First-principles data

N12 predicts that a sheet of WMoS2Se2 (remark: doubtful) has a CBM depth below vacuum of 3.37 eV.
PBEsol+D3(BJ) gives KLiCu2Br4(001) (I222) (film 8.3 angstroms in thickness) a CBM depth below vacuum of 3.10 eV.
optPBE-vdW gives the (10-11) surface of MgZn2N2 (P-3m1) (5.1 Å film) a CBM depth below vacuum of 3.74 eV.
In the lab, AgCl (Fm-3m) shows an electron affinity of 3 eV. HSE06 predicts that AgCl(11-20) (R3m) (film 10.4 angstroms in thickness) has a CBM depth below vacuum of 4.47 eV.
r2SCAN predicts that MgSnZn2O4(010) (Cm) (film 5.0 angstroms in thickness) has a CBM depth below vacuum of 2.47 eV.
rVV10 predicts that a free-standing 2D crystal of V2Sn3S10 (C2/m) (2 monolayers) has a CBM depth below vacuum of 6.18 eV.
PBEsol predicts that Pb3S2Se(010) (C2/c) (film 19.0 angstroms in thickness) has a CBM depth below vacuum of 4.29 eV.
N12 gives CuAlSTe(010) (Cc) (film 11.9 angstroms in thickness) a CBM depth below vacuum of 3.68 eV.
HISS+SOC predicts that the (100) surface of MgHgTe2 (Pmn21) (9.2 Å film) has a CBM depth below vacuum of 3.64 eV.
rVV10 gives a sheet of TeAsI (P21/m) (2 layers) a CBM depth below vacuum of 4.57 eV.
HISS predicts that a (110)-cut slab of PbSbO2I (~11 Å thick, indexed on the ordered crystal's axes) has a CBM depth below vacuum of 3.19 eV.
TASK predicts that the (110) surface of Ag2GeSiS4 (Pmn21) (10.3 Å film) has a CBM depth below vacuum of 2.91 eV.
BLYP gives a free-standing 2D crystal of Bi2STeI2 (remark: doubtful) a CBM depth below vacuum of 4.47 eV.
HSE06 gives CsHgFCl2(010) (P21/m) (film 11.2 angstroms in thickness) a CBM depth below vacuum of 3.03 eV.
LDA gives the (100) surface of NaCdPS4 (I-4) (12.8 Å film) a CBM depth below vacuum of 3.46 eV.
PBEsol+D3(BJ) predicts that ordered CdSe0.4Te0.6(100) (Imm2) (film 9.0 angstroms in thickness) has a CBM depth below vacuum of 3.99 eV.
HSE06 gives PbRuTeO6(11-20) (P312) (film 5.3 angstroms in thickness) a CBM depth below vacuum of 4.99 eV.
r2SCAN+rVV10 gives the (010) surface of Sr2ScSbO6 (P21/c) (5.7 Å film) a CBM depth below vacuum of 2.18 eV.
r2SCAN gives orthorhombic antiperovskite Ba3SiO(001) (film 11.1 angstroms in thickness) a CBM depth below vacuum of 1.48 eV.
HSE06 predicts that KTl2Br3(010) (Immm) (film 6.5 angstroms in thickness) has a CBM depth below vacuum of 1.88 eV.
r2SCAN+rVV10 gives SrRhO6I(11-20) (P312) (film 10.4 angstroms in thickness) a CBM depth below vacuum of 4.66 eV.
HISS predicts that RbK2NbO4(100) (I-42m) (film 8.9 angstroms in thickness) has a CBM depth below vacuum of 2.25 eV.
HISS+SOC predicts that BaCuBSe3(001) (C2/m) (film 7.1 angstroms in thickness) has a CBM depth below vacuum of 2.79 eV.
HISS gives a sheet of HBiSe2O6 (remark: doubtful) a CBM depth below vacuum of 1.58 eV.